Simulation summary

We ran r2SCAN meta-GGA on Ag$_{2}$Zn in I4/mmm (biaxially strained by +2.4% in the (100) plane) and found that its DOS within ~0.2 eV of E$_{F}$ is 0.273 states/eV per atom, its avg. Fermi velocity v$_{F}$ is 12.07 10⁵ m/s and its mean biaxial stress (tension positive) is 1.314 GPa.
We ran r2SCAN meta-GGA on CsLiZnF$_{6}$ in P312 (shear strain of +1.5% between the [11-20] and [1-100] directions) and found that its DOS within ~0.2 eV of E$_{F}$ is 1.113 states/eV per atom, its E$_{strained}$ − E$_{unstrained}$ is 0.083 meV per atom and its shear stress τ is 0.118 GPa.
When VCoGe in P6$_{3}$/mmc (biaxially strained by -2.4% in the (0001) plane) is calculated with WC (remark: doubtful: the average over energy may be far from the value at the Fermi level itself, and can even change the other way), the DOS within ~0.2 eV of E$_{F}$ is 1.048 states/eV per atom.
We ran WC on NbRhPtAg in I-4m2 and found that its DOS within ~0.2 eV of E$_{F}$ is 0.436 states/eV per atom and its avg. Fermi velocity v$_{F}$ is 5.407 10⁵ m/s.
When Ga2AlAs3 in P-3m1 is calculated with WC, the DOS within ~0.2 eV of E$_{F}$ is 0.500 states/eV per atom.
We ran optB86b-vdW on HfPtAg$_{2}$ in I4/mmm and found that its DOS within ~0.2 eV of E$_{F}$ is 0.481 states/eV per atom and its avg. Fermi velocity v$_{F}$ is 4.003 10⁵ m/s.
When SrAgSi in P6$_{3}$/mmc is calculated with r2SCAN-L, the DOS within ~0.2 eV of E$_{F}$ is 0.902 states/eV per atom.
We ran HSE06 hybrid DFT on V$_{2}$Ru$_{3}$ in I4/mmm and found that its DOS within ~0.2 eV of E$_{F}$ is 0.455 states/eV per atom.
When Mg$_{2}$Ir$_{2}$P in P4/mbm is calculated with r2SCAN+SOC, the DOS within ~0.2 eV of E$_{F}$ is 0.519 states/eV per atom.
When ScZrNi$_{2}$ in Amm2 is calculated with HSE06 hybrid DFT, the DOS within ~0.2 eV of E$_{F}$ is 0.516 states/eV per atom and the avg. Fermi velocity v$_{F}$ is 4.101 10⁵ m/s.
We ran optPBE-vdW on Ag$_{4}$Si in Cmmm and found that its DOS within ~0.2 eV of E$_{F}$ is 0.362 states/eV per atom.
We ran r2SCAN meta-GGA on WRhPtNi in I-4m2 and found that its DOS within ~0.2 eV of E$_{F}$ is 0.590 states/eV per atom, its avg. Fermi velocity v$_{F}$ is 4.291 10⁵ m/s, its intraband plasma frequency ω$_{p}$ (isotropic average) is 4.964 eV, its Drude plasma frequency for light polarized in the basal plane is 4.804 eV, its bare c-axis plasma frequency ω$_{p}$,c is 5.269 eV and its directionally averaged resistivity–mean free path product is 10.27 10⁻¹⁶ Ω m².
When Sn$_{2}$Pb$_{3}$Si$_{3}$ in Cmm2 is calculated with DFT-LDA, the DOS within ~0.2 eV of E$_{F}$ is 0.169 states/eV per atom.
When Zr$_{2}$Ti$_{2}$GeSi in P4mm (biaxially strained by -1% in the (001) plane) is calculated with HISS, the DOS within ~0.2 eV of E$_{F}$ is 0.644 states/eV per atom, the E$_{strained}$ − E$_{unstrained}$ is 2.593 meV per atom and the mean biaxial stress (tension positive) is -2.239 GPa.
When PbGe$_{2}$ in I4$_{1}$/amd is calculated with DFT (PBEsol), the DOS within ~0.2 eV of E$_{F}$ is 0.189 states/eV per atom, the G$_{VRH}$ is 23.39 GPa, the Young's modulus E in the Hill approximation is 60.28 GPa, the C$_{11}$ is 80.63 GPa, the C$_{12}$ is 25.26 GPa and the C$_{13}$ is 36.67 GPa.
When CsAs in Cmcm is calculated with TASK, the DOS within ~0.2 eV of E$_{F}$ is 0.455 states/eV per atom.
When V$_{4}$GaSn in P4/mmm (at the lattice parameters of V$_{4}$GaGe) is calculated with HSE06 hybrid DFT, the DOS within ~0.2 eV of E$_{F}$ is 0.369 states/eV per atom.
When LaPtGe$_{3}$ in I4mm is calculated with HSE06 hybrid DFT, the DOS within ~0.2 eV of E$_{F}$ is 0.199 states/eV per atom.
When Ti$_{3}$Au$_{2}$NiGaAl$_{2}$ in Amm2 is calculated with r2SCAN+rVV10, the DOS within ~0.2 eV of E$_{F}$ is 0.692 states/eV per atom.
When Y$_{2}$AuPd in Fm-3m is calculated with HSE06 hybrid DFT, the DOS within ~0.2 eV of E$_{F}$ is 0.558 states/eV per atom and the avg. Fermi velocity v$_{F}$ is 6.939 10⁵ m/s.
We ran rSCAN on PtAg$_{2}$Cu$_{3}$ in P-6m2 and found that its DOS within ~0.2 eV of E$_{F}$ is 0.309 states/eV per atom.
We ran LAK on Ni$_{3}$CuAl$_{4}$ in P4/mmm and found that its DOS within ~0.2 eV of E$_{F}$ is 0.314 states/eV per atom.
When TiV2C2 in R-3m is calculated with HSE06 hybrid DFT, the DOS within ~0.2 eV of E$_{F}$ is 0.224 states/eV per atom, the G$_{VRH}$ is 158.0 GPa, the Young's modulus E in the Hill approximation is 394.1 GPa, the C$_{11}$ is 511.7 GPa, the C$_{12}$ is 138.6 GPa and the C$_{13}$ is 127.2 GPa.
We ran HSE06 hybrid DFT on In$_{5}$N$_{2}$P$_{2}$As in R3m and found that its DOS within ~0.2 eV of E$_{F}$ is 0.061 states/eV per atom.